Simulation summary

[r2SCAN] H4RhTi3 (P4/mmm, No. 123): formation energy = -0.59 eV/atom
[r2SCAN] Nb3ReCo2 (P4/mmm): formation energy = -0.19 eV/atom
[PBEsol, Reuss's bound at 300 K] RuSbTcTi (P4/nmm, No. 129): Reuss bulk modulus at 300 K by PBEsol = 225.2 GPa
[Boltzmann equation in PET-MAD, on a structure that the potential relaxed and DFT didn't] H2Sr (Fm-3m, No. 225), temperature: 300: share of the lattice thermal conductivity that is tunnelling between modes at 300 K by the Boltzmann equation in a learned potential = 1 %, share of the heat-carrying phonons' scattering that is by four-phonon collisions at 300 K by the Boltzmann equation in a learned potential = 10 %, free path beyond which half of the heat is carried at 300 K by the Boltzmann equation in a learned potential = 104.0 nm, lattice thermal conductivity along a at 300 K by the Boltzmann equation in a learned potential = 32.78 W/(m K), lattice thermal conductivity along b at 300 K by the Boltzmann equation in a learned potential = 32.78 W/(m K), lattice thermal conductivity along c at 300 K by the Boltzmann equation in a learned potential = 32.78 W/(m K)
[r2SCAN+rVV10] AsCd2I2Li (I-4m2, No. 119): volume = 32.7 Å³/atom
[r2SCAN] O2Tl5 (P-3m1, No. 164): share of sunlight that a flat surface absorbs = 58 %, plasmonic quality −ε1/ε2 at 633 nm = 0.00, reflectance at 633 nm = 31 %, transmittance of daylight through a film 10 nm thick = 38 %
[HSE06] K2SnF6 (P42/mnm): calculated least direct gap = 7.85 eV, calculated band gap with spin-orbit coupling = 7.85 eV
[HSE06] BrCl2GeK (Pnma, No. 62): calculated band gap = 3.94 eV
[r2SCAN] CoGe2LaSi (I4mm, No. 107): phonon-limited resistivity at 300 K along the best direction in r2SCAN = 20.31 μΩ cm, ratio of the highest to the lowest resistivity by direction in r2SCAN = 1.13, phonon-limited resistivity at 77 K by Ziman's formula in r2SCAN = 2.86 μΩ cm, rise of the phonon-limited resistivity with temperature at 300 K in r2SCAN = 0.378 % per K, Drude lifetime of the electrons at 300 K = 15.1 fs, plasma energy in r2SCAN = 3.84 eV
[r2SCAN] Na3Al3(BO3)4 (I-43d): electronic permittivity = 2.11, lowest optical vibration = 56 cm⁻¹, highest vibration at Γ, with the longitudinal shift = 1420 cm⁻¹, polar coupling factor 1/ε∞ − 1/ε0 = 0.265
[r2SCAN+rVV10] Ac3Bi4Ra (Pm-3m, No. 221): net magnetic moment = 0.00 μB/atom
[DD-RSH-CAM with spin-orbit coupling] In2ICl (R-3m): calculated excess of the least direct gap over the band gap by DD-RSH-CAM = 0.19 eV
[BEEF-vdW] PRuY (Pnma, No. 62): net magnetic moment = 0.00 μB/atom
[r2SCAN] O2Sr (I4/mmm, No. 139): density = 4.76 g/cm³, energy above competing phases = 10 meV/atom; vs expt.: density 4.78 g/cm³
[linear response in PBEsol] Mg2Y (Fd-3m, No. 227): electron-phonon coupling λ = 0.50
[PBEsol] GeLiPtRu (Pnma, No. 62): net magnetic moment = 0.00 μB/atom